Calculated properties

Task: estimate the r²SCAN+rVV10 result for polar orthorhombic ZrO2 (space group 29) with cation-site Pr at 6.25% and compensating O vacancies on 1.56% of the O sublattice (stress-free, one quasi-random Zr30Pr2O63 cell, uniform polarization reversal through the tetragonal structure) (remark: not checked against measurements).
Answer: switching barrier 42.4 meV per formula unit, energy of the reversed state relative to the start, with the dopants left in place 33.2 meV per formula unit and spontaneous polarization (half the charge switched along c) 46.6 μC/cm²

Q: What does DFT-PBEsol give for the band of the N-H stretch of weakly hydrogen-bonded NH bonded to two Si (2 modes per cell) at the reacting site before the step Ru(dmbd)(CO)3 → Ru(dmbd)(CO)2* + CO (dmbd = 2,3-dimethylbutadiene) on NH2/NH-terminated β-Si3N4(0001) (6.0 NH2 nm⁻², 6.0 NH nm⁻²) (1.5 nm² cell) (remark: not checked against measurements; rough, from few k-points)?
A: The infrared intensity (per cell, summed over both in-plane directions) is 870 km/mol.

Q: What does DFT-r2SCAN give for a Ni_{i}-In_{Si} pair in c-silicon (net spin 1 μB at charge 0 and 0 μB at charge -1, in a metastable form at charge -1) (remark: from an extrapolated curve; such barriers missed their lab check, and real ones can be far lower)?
A: The classical capture barrier from the configuration-coordinate curves (hole capture at charge -1) is 0.81 eV.

Task: estimate the DFT-r2SCAN result for an O atom (bonded to 3 In; 3.59 Å from the defect) at an O vacancy holding one H (charge +1; as H on metal; the missing O was bonded to 4 In; nearest metals In at 2.2 Å, In at 2.3 Å, In at 2.3 Å, In at 2.6 Å and In at 3.9 Å) in a-In2O3 (remark: not checked against measurements; a learned potential made the glass; without the cell's charged background, about 0.2 eV higher per unit of positive charge; with the core hole its sign may differ).
Answer: initial-state O 1s binding-energy shift (relative to its element's mean in the defect-free film) -0.05 eV and initial-state O 1s binding-energy shift (relative to the same atom without the defect) 0.04 eV

Task: estimate the r²SCAN+rVV10 result for an isolated slab with 8 metal-atom layers built from bulk P42/nmc HfO2 in the (112) orientation (indexed on a 3.6 × 3.6 × 5.2 Å cell, with 2 H2O taken up on each face per 36 Å² cell) (remark: not checked against measurements; the bare film is only metastable; it may have no barrier to the lower form; sensitive to the arrangement of H; only metastable).
Answer: change in ionisation energy from the bare film (from the bulk band edge, mean of both faces) 0.69 eV

Q: What does rev-vdW-DF2//r²SCAN+rVV10 give for the reaction MoO2Cl2 → MoO2Cl* + Cl* (dissociative adsorption) on Ti(0001) clean surface (1.19 nm² cell) (remark: r2SCAN+rVV10 missed its lab check on barriers; a higher saddle may lie on the way; a lower path may exist; its electronic state is in doubt; other bonds change too; r2SCAN+rVV10's magnetism here may be an artefact; the saddle covers only a later part of the step; the saddle covers only part of the step)?
A: The reverse barrier is 0.23 eV.

Q: What does DFT-r2SCAN give for an O atom (bonded to 2 In and 1 Ga; 2.79 Å from the defect) at interstitial H (charge +1; as a hydroxyl; nearest metals Zn at 2.4 Å, Ga at 2.4 Å, In at 2.4 Å, Zn at 2.6 Å and In at 2.7 Å) in amorphous phase of In-Ga-Zn-O with 2:1:3 cation stoichiometry (remark: such values missed their lab check; a learned potential made the glass; includes a lasting rearrangement of the glass; the sign means little, as η is near 1)?
A: The quadrupole coupling C_Q of ¹⁷O is -5.05 MHz and the field-gradient asymmetry η is 0.99.

Task: estimate the one-shot HSE06 on r²SCAN+rVV10 orbitals and geometries result for a free-standing (111) film of 6 cation layers cut from cubic (fluorite, Fm-3m) CeO2 (1×2 cell, bare) (remark: not checked against measurements).
Answer: surface energy (mean of both faces) 0.81 J/m² and energy relative to the bulk cubic (fluorite, Fm-3m) phase 213.5 meV per cation

Task: estimate the HISS result for C on O's site next to a vacancy of O in β-Ga2O3 (space group C2/m) (on the O site with 3 Ga neighbours at a mean 1.91 Å and the O site with 4 Ga neighbours at a mean 2.01 Å, net spin 0 μB at charge 0 and 1 μB at charge -1) (remark: one charge is never the lowest (negative U); such values missed their lab check).
Answer: relaxation energy (charge 0, from the geometry of charge -1) 1.86 eV

Task: estimate the DD-r²SCAN result for a Cu_{La} center in A-lanthanum oxide (net spin 2 μB at charge +2 and 1 μB at charge +1) (remark: it has rearranged away from the named sites; the same atoms are lower as another defect; from an extrapolated curve; such values missed their lab check).
Answer: relaxation energy (charge +2, from the geometry of charge +1) 1.05 eV and Huang Rhys factor (charge +2, from the geometry of charge +1) 39

Task: estimate the HSE06 on r²SCAN geometries result for a recoiling N atom in BN (hexagonal BN structure, bonded to 3 B, 192-atom cell at 0 K, at r2SCAN+rVV10's lattice, kicked along [-0.1 -0.52 0.62 1], 77° from pointing at a bonded neighbour, on a line that passes 1.2 Å from the B atom 3.0 Å ahead, one trajectory after a recoil of 24.8 eV) (remark: not checked against measurements).
Answer: potential energy over the perfect crystal's (at the trajectory's highest frame) 20.44 eV

Q: What does TASK on r²SCAN geometries give for GaSb (space group F-43m) doped with 2.7×10²⁰ cm⁻³ Te occupying 1.56% of the Sb sublattice (periodic array of neutral dopants, at the undoped r2SCAN+rVV10 lattice, no spin-orbit coupling) (remark: not checked against measurements)?
A: The computed band gap of the undoped host is 0.906 eV.